crystal & space group & functional & bulk modulus [GPa] \\
\hline
MgRh2In & P4/mmm & HSE06 hybrid DFT & 154 \\
ScIr₂NiB & No. 123 & SevenNet-0 (machine-learned potential) & 184 \\
SrPdCd & No. 187 & DFT (PBEsol) & 48 \\
Pt₃STe₅ & No. 146 & rVV10 & 52 \\
CoRh₃Sn₈ & No. 89 & DFT (PBEsol) & 124 \\
Ti3TaMoAl & I4/mmm & PET-MAD-S 1.6 (machine-learned potential) & 132 \\
NaBeBi & No. 194 & HSE06 hybrid DFT & 32 \\
CuAgIn & No. 9 & DFT (PBEsol) & 100 \\
Al2Ge4O11 & P-1 & HSE06+D3(BJ) & 49 \\
Sr₂PtZnN & No. 123 & MACE-MPA-0 (machine-learned potential) & 48 \\
PdAgNiSn₂ & No. 156 & DFT (PBEsol) & 119 \\
RaAu₂I₆ & No. 139 & DFT (PBEsol) & 31 \\